At the MEAM (force field) level, alpha-Ti [#194] ((0001) in-plane biaxial strain of -2.4%, no out-of-plane cell relaxation) shows an energy relative to the unstrained cell of 17.01 meV/atom and a mean in-plane stress, positive in tension of -6.842 GPa.
According to GGA-PBE, rock-salt BaSe [Fm-3m] (+0.75% biaxial strain in the (001) plane) has an energy relative to the unstrained cell of 1.028 meV/atom and a mean in-plane stress, positive in tension of 0.645 GPa.
According to MS2, Ge3Si [#115] (+4.5% [001] uniaxial strain, lateral dimensions fixed) has an energy relative to the unstrained cell of 18.36 meV/atom and a uniaxial stress, positive in tension of 5.895 GPa.
At the SevenNet-0 (machine-learned potential) level, NiSi3P4 [I-42m] (-1% biaxial strain in the (001) plane) shows an energy relative to the unstrained cell of 0.681 meV/atom and a mean in-plane stress, positive in tension of -0.604 GPa.
According to GGA-PBEsol, Al2BAs3 [#156] (+1.2% shear deformation between [1-100] and [0001]) has an energy relative to the unstrained cell of 0.356 meV/atom and a shear stress of 0.473 GPa.
At the SCAN level, alpha-GeTe [R3m] (-3% uniaxial strain along [1-100]) shows an energy relative to the unstrained cell of 6.563 meV/atom and a uniaxial stress, positive in tension of -2.458 GPa.
At the GGA-PBEsol level, zinc-blende GaAs [F-43m] (-1.5% uniaxial strain along [110], other dimensions held) shows an energy relative to the unstrained cell of 2.445 meV/atom.
At the GGA-PBE level, antifluorite Na2Te (-3% [001] uniaxial strain, lateral dimensions fixed) shows an energy relative to the unstrained cell of 3.959 meV/atom and a uniaxial stress, positive in tension of -1.053 GPa.